First-principles data

crystal & theory & remark & result \\
\hline
BiOF(001) [P4/nmm]/GaSe(0001) [P6$_{3}$/mmc] & r2SCAN+rVV10 & - & work of separation 0.272 J/m²; shortest distance across 3.02 Å; interface dipole 0.136 eV \\
Cmc21 Ag5SbS4(010) on R-3m Sb2Te3(0001), fit 2 & r2SCAN+rVV10 & - & work of separation 0.254 J/m²; shortest distance across 3.32 Å; interface dipole 0.244 eV \\
LaPd$_{3}$(110) [Pm$\bar{3}$m]/BiInO$_{3}$(010) [Pna2$_{1}$] & r2SCAN+rVV10 & this method failed a lab check: work of separation & work of separation 2.15 J/m² \\
Ni$_{2}$Ge(100) [Pnma]/VB$_{2}$(10$\bar{1}$1) [P6/mmm] & r2SCAN+rVV10 & - & work of separation 2.94 J/m²; shortest distance across 1.95 Å; contact potential 0.00414 eV \\
Ta$_{5}$Si$_{3}$(101) [I4/mcm]/YPd$_{3}$(111) [Pm$\bar{3}$m] & r2SCAN+rVV10 & - & work of separation 3.54 J/m²; shortest distance across 2.44 Å; contact potential 0.128 eV \\
InGaSb$_{2}$(100) [P$\bar{4}$m2] [zincblende (110)]/BaSiN$_{2}$(010) [Cmce] & r2SCAN+rVV10 & - & work of separation 0.358 J/m²; shortest distance across 3.57 Å; interface dipole 1.97 eV \\
GeTe(100) [Fm$\bar{3}$m]/K$_{2}$UO$_{4}$(001) [I4/mmm] & r2SCAN+rVV10 & - & work of separation 0.329 J/m²; shortest distance across 3.40 Å; interface dipole 0.788 eV \\
MgAs$_{4}$(101) [P4$_{1}$2$_{1}$2]/Sr$_{3}$Ti$_{2}$O$_{7}$(001) [I4/mmm] & r2SCAN+rVV10 & - & work of separation 0.626 J/m²; shortest distance across 1.92 Å; interface dipole 2.47 eV \\
Nb$_{3}$Si$_{2}$(100) [P4/mbm]/IrO$_{2}$(100) [P4$_{2}$/mnm] & r2SCAN+rVV10 & - & work of separation 4.63 J/m²; shortest distance across 1.74 Å; contact potential -2.75 eV \\
Cu$_{3}$NbS$_{4}$(100) [P$\bar{4}$3m]/GaAs(100) [F$\bar{4}$3m], coincidence cell 2 & r2SCAN+rVV10 & - & work of separation 0.862 J/m²; shortest distance across 2.33 Å; interface dipole 0.873 eV \\
V$_{3}$Si(110) [Pm$\bar{3}$n]/BAsO$_{4}$(100) [I$\bar{4}$] & r2SCAN+rVV10 & this method failed a lab check: work of separation & work of separation 3.75 J/m² \\
Fm-3m Ag(100) on P-3m1 SrZn2P2(0001) & r2SCAN+rVV10 & this method failed a lab check: work of separation & work of separation 1.26 J/m² \\
P63/mmc GaSe(0001) on Fm-3m BaS(100) & r2SCAN+rVV10 & - & work of separation 0.298 J/m²; shortest distance across 3.69 Å; interface dipole 0.247 eV \\
Al(100) [Fm$\bar{3}$m]/Bi$_{12}$SiO$_{20}$(100) [I23] & r2SCAN+rVV10 & this method failed a lab check: work of separation & work of separation 1.92 J/m² \\
F-43m BeTe(100) on P-43m Cu3VSe4(100), fit 2 & r2SCAN+rVV10 & - & work of separation 0.770 J/m²; shortest distance across 2.31 Å; interface dipole 1.11 eV \\
Cr$_{2}$AlC(0001) [P6$_{3}$/mmc]/W(111) [Im$\bar{3}$m] & r2SCAN+rVV10 & - & work of separation 4.94 J/m²; shortest distance across 2.22 Å; contact potential 0.370 eV \\
AgLaOS(102) [P4/nmm]/BaTiO$_{3}$(100) [P4mm] & r2SCAN+rVV10 & - & work of separation 1.54 J/m²; shortest distance across 1.92 Å; interface dipole -0.672 eV \\
GeTe(11$\bar{2}$0) [R3m]/ZrO$_{2}$(110) [Pca2$_{1}$] & r2SCAN+rVV10 & - & work of separation 0.762 J/m²; shortest distance across 1.89 Å; interface dipole 1.74 eV \\
two-layer V$_{2}$Se slab & r2SCAN+rVV10 & this method failed a lab check: work of separation & work of separation 0.484 J/m² \\
Pb(111) on SrF2(111) (fluorite structure) & r2SCAN+rVV10 & this method failed a lab check: a work of adhesion's change between two substrates & work of separation 0.280 J/m²; work of adhesion (at most twice the metal's surface energy) 0.280 J/m²; contact angle 114 degrees \\
Im-3m Cr(100) on Fm-3m Cu(111), fit 2 & r2SCAN+rVV10 & - & work of separation 2.81 J/m²; shortest distance across 2.38 Å; contact potential -1.14 eV \\
Mo(110) [Im$\bar{3}$m]/NdRhO$_{3}$(100) [Pnma] & r2SCAN+rVV10 & this method failed a lab check: work of separation & work of separation 4.10 J/m² \\
BiTaO$_{4}$(100) [Pnna]/MgSiN$_{2}$(120) [Pna2$_{1}$], coincidence cell 2 & r2SCAN+rVV10 & - & work of separation 2.34 J/m²; shortest distance across 1.63 Å; interface dipole 0.919 eV \\
Mg(0001) [P6$_{3}$/mmc]/Co$_{2}$Si(001) [Pnma] & r2SCAN+rVV10 & - & work of separation 2.38 J/m²; shortest distance across 2.37 Å; contact potential -0.894 eV \\